Simulation summary

formula; symmetry; theory; result
copper magnesium scandium selenide (CuMgScSe3); P21/m; HSE06; "calculated direct band gap 1.39 eV; calculated energy gap including spin-orbit interaction 1.36 eV"
intermetallic ScZrNiRu; Pmmm; r2SCAN; (ρλ)_max (worst transport axis) 11.5 ×10⁻¹⁶ Ω m²
cesium protactinium uranium selenide (Cs4Pa3USe12); Im-3m; r2SCAN+rVV10; average volume per atom 33.0 Å^3/atom
zirconium rhodium boride (Zr2Rh6B); Fm-3m; r2SCAN; "ε″ (interband, 3 eV) 28; ε″ (interband, 5 eV) 10"
UHSBr; R3m; r2SCAN+rVV10; "DOS effective mass m_d* of the conduction band 5.2 m_e; effective density of states for electrons at T = 300 K 3e+20 per cm³; CB1–CB2 separation within the CBM spin channel 0.75 eV; separation between the spin-up and spin-down conduction band minima 1.27 eV; m_h* 9.6 m_e; density of states effective mass of holes 11 m_e"
Na2Cu(C5O5)2·6H2O; P-1; r2SCAN+rVV10; "hydrostatic pressure coefficient of the energy gap 17.2 meV/GPa; calculated hydrostatic deformation potential of the gap (dE_g/dlnV) -0.42 eV; calculated hydrostatic deformation potential of the lowest direct gap (dE/d ln V) -0.76 eV; inverse volume compressibility 24.6 GPa"
strontium ruthenium zinc phosphide (SrRuZnP); P4/nmm; r2SCAN; "visible light transmittance of a 10 nm film 37 %; hyperbolic spectral bandwidth Δ(ħω) 0.32 eV; average interband dielectric loss factor ε″ over the 800–2500 nm band 20"
V3O4F2; P-1; r2SCAN+U; "distance between the nearest vanadium and oxygen atoms 1.75 Å; distance between the nearest vanadium and fluorine atoms 2.00 Å"
AsI3; R-3; r2SCAN+rVV10; valence-band separation E_v1 − E_v2 0.03 eV
intermetallic Ca2La; C2/m; r2SCAN; "shortest La–La distance 3.65 Å; shortest Ca–Ca distance 3.80 Å"
lanthanum ruthenium telluride (La5RuTe2); Pbam; r2SCAN+rVV10; average volume per atom 30.6 Å^3/atom
Fe3GeN; P-4m2; r2SCAN; "size of the N NMR quadrupolar coupling C_Q 0.044 MHz; position of the highest-frequency peak in the nitrogen NQR spectrum 0.033 MHz"
Rb2Li2CeS4; C2/m; r2SCAN+SOC; "energy separation of the spin-split valence bands 0.00 meV; k-linear spin-splitting coefficient of the valence band 0.00 eV Å; CB spin splitting 0.00 meV; CB spin-splitting coefficient α 0.00 eV Å"
NaCm(SO4)2; P-1; r2SCAN; "per-atom curium 6d orbital population (occupied states) 1.1; center of gravity of occupied Cm 6d states relative to the valence band edge E_v -4.31 eV; per-atom curium 5f orbital population (occupied states) 7.1; center of gravity of occupied Cm 5f states relative to the valence band edge E_v -0.65 eV; S 3p electron count per atom (filled states) 1.2; mean energy of the filled sulfur 3p states measured from the valence band edge -6.39 eV"
manganese vanadium oxide (MnV3O8); C2; r2SCAN+U; "C11 18.1 GPa; C12 4.1 GPa; C13 -2.6 GPa; C22 15.3 GPa; C23 -2.2 GPa; C33 8.0 GPa"
intermetallic Y2IrGa6; C2/m; r2SCAN; "average Bader volume per Y atom 15.7 Å^3; average Bader volume per Ir atom 24.1 Å^3; average Bader volume per Ga atom 18.3 Å^3"